Computed values

In-Ga-O in the amorphous phase (In:Ga at. ratio 3:1), In atom (bonded to 5 O at 2.00 to 2.25 Å), defect-free quenched configuration #2
functional: HSE06 on r2SCAN geometries
remark: such values missed their lab check, which had only other elements; a learned potential made the glass
¹¹⁵In NQCC (C_Q): -129 MHz

reduced-density amorphous InGaZnO4 (ρ = 5.53 g cm⁻³), In atom (bonded to 4 O; 3.39 Å from the defect) at an O vacancy (charge 0; the missing O was bonded to 1 In, 1 Ga and 1 Zn; nearest metals Zn at 2.2 Å, In at 2.2 Å, Ga at 2.6 Å, Zn at 3.2 Å and Zn at 3.3 Å)
functional: LAK on r2SCAN geometries
remark: such values missed their lab check, which had only other elements; a learned potential made the glass; it may ionize in a larger cell; the sign means little, as η is near 1
¹¹⁵In NQCC (C_Q): -279 MHz

In-Zn-O in the amorphous phase (In:Zn at. ratio 1:3), In atom (with a share of the trapped electrons; neighbours O at 2.11, 2.12, 2.16, 2.36 and 2.44 Å; nearest metal In at 2.79 Å; 4.25 Å from the defect) at interstitial H (charge -1; as a hydroxyl; nearest metals Zn at 2.4 Å, Zn at 2.5 Å, Zn at 2.6 Å, Zn at 2.6 Å and Zn at 2.7 Å)
functional: HSE06 on r2SCAN geometries
remark: such values missed their lab check, which had only other elements; a learned potential made the glass; it may ionize in a larger cell; metals trap two of the electrons, and in HSE06 such forms are almost never as stable as charge +1
¹¹⁵In NQCC (C_Q): -164 MHz
EFG tensor asymmetry: 0.12

amorphous In-Ga oxide (In:Ga = 2:1), In atom (bonded to 5 O at 2.04 to 2.22 Å), defect-free, quenched sample 1
functional: HSE06 on r2SCAN geometries
remark: such values missed their lab check, which had only other elements; a learned potential made the glass
¹¹⁵In NQCC (C_Q): 123 MHz

a-InGaZnO (In:Ga:Zn = 4:1:1), In atom (bonded to 4 O; 3.60 Å from the defect) at an O vacancy (charge 0; the missing O was bonded to 1 In and 2 Ga; nearest metals Ga at 1.4 Å, In at 1.9 Å, Ga at 2.0 Å, In at 3.5 Å and In at 3.6 Å)
functional: LAK on r2SCAN geometries
remark: such values missed their lab check, which had only other elements; a learned potential made the glass
¹¹⁵In NQCC (C_Q): -157 MHz

a-InGaZnO (In:Ga:Zn = 3:1:1), In atom (bonded to 6 O at 2.06 to 2.45 Å), defect-free quenched configuration #1
functional: r2SCAN
remark: such values missed their lab check, which had only other elements; a learned potential made the glass
¹¹⁵In NQCC (C_Q): 64 MHz
EFG tensor asymmetry: 0.40

a-InGaZnO (In:Ga:Zn = 4:2:3), In atom (bonded to 5 O; 3.57 Å from the defect) at an O vacancy holding two H (charge +2; as one H on metal and a hydroxyl; the missing O was bonded to 2 In and 2 Ga; nearest metals Ga at 1.8 Å, Ga at 2.2 Å, In at 2.4 Å, In at 2.5 Å and Zn at 3.5 Å)
functional: r2SCAN
remark: such values missed their lab check, which had only other elements; a learned potential made the glass
¹¹⁵In NQCC (C_Q): -159 MHz
EFG tensor asymmetry: 0.45

a-InGaZnO (In:Ga:Zn = 3:1:2), In atom (bonded to 5 O at 2.06 to 2.31 Å), defect-free quenched configuration #5
functional: LAK on r2SCAN geometries
remark: such values missed their lab check, which had only other elements; a learned potential made the glass; the sign means little, as η is near 1
¹¹⁵In NQCC (C_Q): 120 MHz

a-InGaZnO (In:Ga:Zn = 2:1:1), In atom (neighbours O at 2.09, 2.10, 2.16, 2.18 and 2.25 Å; nearest metal In at 3.09 Å; 2.19 Å from the defect) at an O vacancy (charge +2; the missing O was bonded to 2 In and 1 Ga; nearest metals In at 2.2 Å, Ga at 2.9 Å, Zn at 3.2 Å, In at 3.4 Å and Ga at 3.8 Å)
functional: HSE06 on r2SCAN geometries
remark: such values missed their lab check, which had only other elements; a learned potential made the glass
¹¹⁵In NQCC (C_Q): 298 MHz
EFG tensor asymmetry: 0.22

a-InGaZnO (In:Ga:Zn = 10:1:1), In atom (bonded to 4 O at 2.05 to 2.15 Å), defect-free quenched configuration #3
functional: r2SCAN with semicore states
remark: such values missed their lab check, which had only other elements; a learned potential made the glass
¹¹⁵In NQCC (C_Q): 207 MHz

In-Zn-O in the amorphous phase (In:Zn at. ratio 1:1), In atom (neighbours O at 2.07, 2.14, 2.20 and 2.21 Å; H at 1.81 Å; nearest metal Zn at 2.94 Å; 1.81 Å from the defect) at interstitial H (charge -1; as H on metal; nearest metals In at 1.8 Å, Zn at 2.3 Å, Zn at 2.6 Å, Zn at 2.7 Å and In at 3.2 Å)
functional: HSE06 on r2SCAN geometries
remark: such values missed their lab check, which had only other elements; a learned potential made the glass; usually not the lowest form at this charge
¹¹⁵In NQCC (C_Q): 435 MHz
EFG tensor asymmetry: 0.28

amorphous In2O3, In atom (bonded to 5 O; 3.95 Å from the defect) at an O vacancy (charge +2; the missing O was bonded to 4 In; nearest metals In at 2.2 Å, In at 2.4 Å, In at 2.4 Å, In at 2.7 Å and In at 4.0 Å)
functional: HSE06 on r2SCAN geometries
remark: such values missed their lab check, which had only other elements; a learned potential made the glass; the sign means little, as η is near 1
¹¹⁵In NQCC (C_Q): 140 MHz